{"formula": "gas-phase formation of TaH4Cl and HCl from TaH3Cl2 and H2 by protonolysis", "xc": "collision-limit rate theory on r2SCAN-D4//ωB97X-D3(BJ)", "remark": "the same calculation in ωB97M-V missed its lab check on rates; no saddle was found, and the real rate may be far lower", "log10 of an upper bound on the rate constant in cm³ molecule⁻¹ s⁻¹ (100 °C, high-pressure limit)": -36.9, "log10 of an upper bound on the rate constant in cm³ molecule⁻¹ s⁻¹ (200 °C, high-pressure limit)": -30.7, "log10 of an upper bound on the rate constant in cm³ molecule⁻¹ s⁻¹ (300 °C, high-pressure limit)": -26.7, "log10 of an upper bound on the rate constant in cm³ molecule⁻¹ s⁻¹ (400 °C, high-pressure limit)": -23.8}
{"formula": "bare (010) surface of β-Ga2O3", "case": "ligand transfer O* + TiF4 → O-TiF3* + F*, which hands F to a top Ga atom (originally bonded to 3 O), 1.37 nm² cell", "xc": "ωB97M-V//r2SCAN+rVV10", "remark": "not checked against measurements; the surface is metastable, as it has a lower form", "adsorption energy before reaction (negative if bound) [eV]": -3.09, "reaction energy (from the separated reactants to the product) [eV]": -3.15}
{"formula": "amorphous InGaZnO4 with an amorphous Al2O3 overlayer", "case": "Zn atom (bonded to 4 O at 1.83 to 2.08 Å; 4.0 Å from the defect's centre; 2.4 Å into the amorphous InGaZnO4 from the interface) at C on O's site with added H (charge +7; 4.6 Å into the amorphous InGaZnO4 from the interface) in a stack", "xc": "HSE06 ΔSCF", "remark": "atoms' shifts narrowly missed their lab check; one small model of the interface; includes a wider rearrangement of the stack; an unsure alignment; atoms move off their sites", "core-level Zn 2p binding-energy shift (relative to the same atom without the defect) [eV]": 1.18}
{"formula": "hydroxylated m-ZrO2(-111) slab with 4.5 bridge-bonded OH per nm² of surface", "case": "surface Zr atom (bonded to 7 O, and to O of the adsorbate; 1.7 Å below the adsorbate-free surface's top heavy atom) beside intact adsorbed Si(nPr)(OMe)3, coverage 0.75 per nm²", "xc": "r2SCAN+rVV10", "remark": "a bond of the surface opens", "shortest bond length Zr-O [Å]": 2.01, "longest bond length Zr-O [Å]": 2.43, "bond length Zr-O (to the adsorbate) [Å]": 2.57}
{"formula": "the reaction SiH4* → SiH3* + H* on Co/Si-terminated CoSi(100) precovered with 3.4 CH2CHCH2 per nm²", "case": "1.17 nm² cell", "xc": "r2SCAN+rVV10//rev-vdW-DF2", "remark": "the same calculation in rev-vdW-DF2 missed its lab check on clean surfaces' barriers; the layer rearranges into a higher form than its reference, and a lower one may exist; the slab's lower magnetic state isn't used; the clean surface's value is doubtful", "energy of the transition state less that on the clean surface, both relative to the gas [eV]": 0.29}
{"formula": "amorphous ternary oxide containing indium and zinc in a mole ratio of 1 to 2", "case": "O atom (bonded to 1 In and 3 Zn; 3.02 Å from the defect) at an O vacancy holding one H (charge -1; as H on metal; the missing O was bonded to 4 Zn; nearest metals Zn at 1.8 Å, Zn at 1.8 Å, Zn at 2.0 Å, Zn at 2.1 Å and Zn at 2.9 Å)", "xc": "r2SCAN", "remark": "such values missed their lab check; a learned potential made the glass; it may ionize in a larger cell; metals trap two of the electrons, and in HSE06 such forms are almost never as stable as charge +1", "quadrupole coupling C_Q of ¹⁷O [MHz]": 1.38, "field-gradient asymmetry η": 0.76}
{"formula": "solid Dy(C10H10F7O2)3(bipy) (C10H10F7O2 has SMILES CC(C)(C)C(=O)C=C([O-])C(F)(F)C(F)(F)C(F)(F)F)", "case": "molecular crystal, space group P21/c, 4 formula units per primitive cell", "xc": "rev-vdW-DF2", "mean Dy-O bond length [Å]": 2.320, "mean Dy-N bond length [Å]": 2.528, "shortest intermolecular F-C contact [Å]": 3.00, "shortest intermolecular H-H contact [Å]": 2.17, "shortest intermolecular F-H contact [Å]": 2.46}
{"formula": "clean hexagonal La2O3(0001)", "case": "etch step *OH + *OH → *O + H2O(g) (H2O forming from OH and a neighbouring OH; once the site has reacted with 2 HF), 1.20 nm² cell", "xc": "r2SCAN+rVV10", "remark": "the initial surface may have a lower form", "highest occupied level of the slab (before the step, relative to vacuum) [eV]": -5.51, "lowest unoccupied level of the slab (before the step, relative to vacuum) [eV]": -1.32}
{"formula": "commensurately grown Si0.75Ge0.25 on the (001) surface of silicon", "case": "Si atom (bonded to 1 H at 1.68 Å, 3 Si at 2.33 to 2.34 Å and 1 Ge at 2.57 Å; bonded to the added H; 7.8 Å into the Si0.75Ge0.25 from the other interface) at interstitial H (charge -1; 7.8 Å into the Si0.75Ge0.25 from the interface) in a stack", "xc": "HSE06 ΔSCF", "remark": "atoms' shifts narrowly missed their lab check; one small model of the interface; the frozen core made Si's shifts 12% too large in test molecules", "core-level Si 2p binding-energy shift (relative to the mean line inside the Si0.75Ge0.25 without the defect) [eV]": -0.41}
{"formula": "nitrided SiO2 on the (0001) and (000-1) faces of 4H-SiC", "case": "C atom (bonded to 2 H at 1.08 to 1.10 Å and 2 Si at 1.96 to 1.99 Å; bonded to the added H; 0.7 Å into the amorphous SiO2 from the interface at the Si face (0001) of 4H-SiC) at interstitial H (charge +1; 1.1 Å into the amorphous SiO2 from the interface at the Si face (0001) of 4H-SiC) in a stack", "xc": "HSE06", "remark": "one small model of the interface", "intrinsic-atomic-orbital (IAO) charge of C (ground state) [e]": -0.81}
{"formula": "gaseous WCl4(NiPr2)", "case": "name: tetrachloro(diisopropylamido)tungsten", "xc": "ωB97M-V//ωB97X-D3(BJ)", "remark": "not checked against measurements", "adiabatic ionization energy [eV]": 7.71}
{"formula": "non-crystalline In2O3", "case": "O atom (bonded to 4 In at 2.14 to 2.21 Å), defect-free, quenched sample 5", "xc": "r2SCAN", "remark": "such values missed their lab check; a learned potential made the glass", "quadrupole coupling C_Q of ¹⁷O [MHz]": 1.53, "field-gradient asymmetry η": 0.68}
{"formula": "amorphous In-Ga-Zn oxide (In:Ga:Zn = 3:1:1)", "case": "O atom (bonded to 2 In and 1 Zn; 3.15 Å from the defect) at an O vacancy holding one H (charge -1; as H on metal; the missing O was bonded to 2 In and 2 Zn; nearest metals Zn at 1.7 Å, In at 1.9 Å, Zn at 2.2 Å, In at 2.4 Å and Zn at 3.3 Å)", "xc": "r2SCAN", "remark": "not checked against measurements; a learned potential made the glass; it may ionize in a larger cell; metals trap two of the electrons, and in HSE06 such forms are almost never as stable as charge +1; without the cell's charged background, about 0.2 eV higher per unit of positive charge; with the core hole its sign may differ", "initial-state O 1s binding-energy shift (relative to its element's mean in the defect-free film) [eV]": -0.08, "initial-state O 1s binding-energy shift (relative to the same atom without the defect) [eV]": -0.10}
{"formula": "Ru (elemental ruthenium)", "sg": "No. 194", "case": "Cu on one Ru site paired with F displaced from the center of a second, vacant Ru site, 96-site supercell, 2.19 Å apart, on lattice sites 2.71 Å apart, sharing 3 host neighbours, F beside 3 Ru", "xc": "RPBE on rescaled r2SCAN geometries", "remark": "the same calculation in r2SCAN missed its lab check on indium's pairs in Cu and Ag; may include binding to the vacancy beside F", "binding energy (positive if they attract) [eV]": 0.365}
{"formula": "α-cristobalite SiO2(101) with 4.9 single silanols per nm²", "case": "Cl atom (bonded to Al; accepting 2 H bonds from O) of intact adsorbed AlEt2Cl, coverage 0.61 per nm²", "xc": "PBEsol ΔSCF on r2SCAN+rVV10 geometries", "remark": "not checked against measurements", "core-level Cl 2p3/2 binding-energy shift (relative to Cl bonded to Al in gaseous AlEt2Cl) [eV]": -0.65}
{"formula": "elementary step SiH3Cl* → SiH3* + Cl* on NiSi(111) (Ni/Si termination, CO precoverage 8.6 nm⁻²)", "case": "1.16 nm² cell", "xc": "r2SCAN+rVV10//rev-vdW-DF2", "remark": "not checked against measurements; the surface itself rearranges; the layer rearranges into a higher form than its reference, and a lower one may exist", "reaction energy (each species adsorbed separately) [eV]": -0.31}
{"formula": "substrate-free film of 6 cation layers cut parallel to (0001) from a wurtzite-type GaN crystal (P63mc)", "case": "2×2 cell, with 2 × (OH⁻ added on the positive face and H⁺ added on the negative face) per 35 Å² cell", "xc": "PBEsol on r2SCAN+rVV10 geometries", "remark": "not checked against measurements; unsure, as the film's gap is nearly or fully closed in r2SCAN+rVV10; includes the effect of the field from its faces' net charge", "excess energy per surface area (mean of both faces, relative to the crystal and free H2O at 0 K) [J/m²]": 1.008, "energy relative to the bulk wurtzite (P63mc) phase and free H2O at 0 K [meV per cation]": 184.2, "energy change from the bare film (per pair of charges put on the faces, taking up H2O, negative if favorable) [eV]": -4.554}
{"formula": "the gas-phase ligand exchange RuOF4 + TiCl4 → RuOClF3 + TiCl3F", "xc": "CCSD(T)//ωB97X-D3(BJ)", "remark": "not checked against measurements; its basis overbinds saddles with such heavy atoms, so the barrier is probably too low", "activation enthalpy at 298 K (from separated reactants, singlet path) [kJ/mol]": 5.4}
{"formula": "amorphous In-Ga-Zn oxide (In:Ga:Zn = 1:3:6)", "case": "O atom (bonded to 2 In, 1 Ga and 1 Zn; 2.70 Å from the defect) at an O vacancy holding one H (charge -1; as H on metal; the missing O was bonded to 3 In and 1 Zn; nearest metals In at 2.1 Å, Zn at 2.3 Å, In at 2.4 Å, In at 2.4 Å and In at 3.1 Å)", "xc": "r2SCAN", "remark": "such values missed their lab check; a learned potential made the glass; it may ionize in a larger cell; metals trap two of the electrons, and in HSE06 such forms are almost never as stable as charge +1", "quadrupole coupling C_Q of ¹⁷O [MHz]": 2.59, "field-gradient asymmetry η": 0.29}
{"formula": "SiO2/Si(110)", "case": "O atom (bonded to 2 Si at 1.60 to 1.65 Å with an angle of 159°; 2.9 Å from the defect's centre; 0.4 Å into the amorphous SiO2 from the interface) at interstitial H (charge -1; 1.1 Å into the amorphous SiO2 from the interface) in a stack", "xc": "HSE06 ΔSCF", "remark": "atoms' shifts narrowly missed their lab check; one small model of the interface", "core-level O 1s binding-energy shift (relative to the mean line inside the amorphous SiO2 without the defect) [eV]": -1.48}
{"formula": "β-carborundum", "case": "Au(Si), 3C polytype, charge 0, spin 3/2, about Td symmetry, nucleus: Si with 4 C at 1.88 to 1.89 Å, 6.18 Å from the atom with the most spin, mean of 12 alike", "xc": "DD-PBE0 on HSE06 geometries", "net spin on the atom (in its Voronoi cell) [electrons]": 0.004}
{"formula": "InAlP2", "sg": "P-4m2", "case": "Re on In's site, in the growth that favours it most, with chemical potentials relative to the elements of -0.13 eV for Re and -0.1 eV for In", "xc": "r2SCAN with HSE06 band edges", "remark": "not checked against measurements", "formation energy with Fermi level at valence band top (charge +3) [eV]": 2.07, "formation energy with Fermi level at valence band top (charge +2) [eV]": 1.54, "formation energy with Fermi level at valence band top (charge +1) [eV]": 1.81, "formation energy with Fermi level at valence band top (charge 0) [eV]": 2.65, "formation energy with Fermi level at valence band top (charge -1) [eV]": 4.58, "formation energy with Fermi level at valence band top (charge -2) [eV]": 7.11}
{"formula": "initially clean TiN(100) after adsorption of 5.6 S atoms per nm²", "case": "removal of one surface atom as Ti(g), 0.71 nm² cell", "xc": "RPBE//r2SCAN+rVV10", "remark": "not checked against measurements; a rebuilt layer, which a real surface needn't reach; an upper bound", "removal energy (at the easiest site found, with any ligands taken from the surface) [eV]": 8.15}
{"formula": "W substituting for Si at the (131) twin boundary in C54 TiSi2", "case": "2.74 solute atoms per nm², with a the shortest axis and c the longest", "xc": "r2SCAN + Landauer transport", "remark": "this method missed its lab check on pure metals' clean boundaries; may not be converged", "specific resistance added to the clean boundary's [fΩ m²]": 0.35, "specific resistance [fΩ m²]": 2.29, "mean electron reflection probability [%]": 58.8, "Landauer conductance per area [×10¹⁵ S/m²]": 0.2568}